{"formula": "C2H4/Co(0001), clean surface", "case": "molecularly adsorbed at 1.19 per nm²", "xc": "r2SCAN+rVV10", "shortest C_ads–Co_surf bond distance [Å]": 2.06, "largest-magnitude change in C-C bond length on adsorption (signed) [Å]": 0.135, "maximum change in C–H bond length upon adsorption [Å]": 0.033}
{"formula": "CO adsorbed on Co/Si-terminated CoSi(100)", "xc": "rev-vdW-DF2", "smallest bond length between C of the adsorbate and Co of the surface [Å]": 1.75, "adsorbate C–O bond length [Å]": 1.16}
{"formula": "CH3CO adsorbed on the Al/Co termination of CoAl(110)", "xc": "rev-vdW-DF2", "smallest bond length between C of the adsorbate and Co of the surface [Å]": 1.87, "smallest bond length between O of the adsorbate and Al of the surface [Å]": 1.89, "smallest bond length between O of the adsorbate and Co of the surface [Å]": 2.04, "adsorbate C–H bond length [Å]": 1.10, "intramolecular C–C bond length of the adsorbed species [Å]": 1.51, "adsorbate C–O bond length [Å]": 1.37}